DFT results

In experiments on unstrained MnGeO3 (orthorhombic, Pbca), the ordered moment is 4.27 μB (for Mn, 1.1 K, Mn II site). With LDA, we obtain for MnGeO3 (R3c) (-2.4% biaxial strain in the (0001) plane) a maximum local spin moment of 4.665 μ_B. Calculations on Sr2Pd4As2SbP (P4mm) (+2.4% biaxial strain in the (100) plane) with PET-MAD-S 1.6 (machine-learned potential) yield a mean atomic volume of 21 Å^3/atom. With LDA, we obtain for Co3Zn2 (R-3m) (spins ferromagnetic) an electronic density of states near the Fermi level (within about 0.4 eV) of 1.043 states/eV per atom, a spin polarization near the Fermi level of -48.38 % and a maximum local spin moment of 1.472 μ_B. In experiments on InN (F-43m), the band gap is 0.61 eV (zincblende, direct). With HSE06, we obtain for InN (F-43m) a calculated energy band gap of 0.5 eV. Calculations on SiO2 (I41/amd) with r²SCAN yield a relative energy E_rel (reference: P3221 structure) of 211.3 meV/atom. With PBEsol, we obtain for SrHfBi2Sb4 (P4/mmm) (+3% biaxial strain in the (001) plane, other dimensions held) (remark: doubtful) a total DOS at the Fermi energy of 0.556 states/eV per atom. With SevenNet-0 (machine-learned potential), we obtain for Co3Ni2Cu3Al8 (Pmm2) (at 20 GPa) a mean atomic volume of 11 Å^3/atom. Calculations on HfNbO4 (Pc) with PBEsol (remark: doubtful: it includes the strain energy of another functional's geometry) yield an E_form of -3.0 eV/atom.